{"compound": "IrPt4Cu7Au2Ga2", "space_group": "P2/m", "method": "r2SCAN meta-GGA", "formation energy per atom [eV per atom]": -0.17}
{"compound": "CsRbAgTeBr", "space_group": "Cmc21", "method": "r2SCAN+rVV10", "formation energy per atom [eV per atom]": -1.23}
{"compound": "MgPdTe", "space_group": "F-43m", "method": "DFT (PBEsol)", "formation energy per atom [eV per atom]": -0.69}
{"compound": "Ba2Zr3Ir7Pt2Al5", "space_group": "P4mm", "method": "r2SCAN meta-GGA", "formation energy per atom [eV per atom]": -0.95}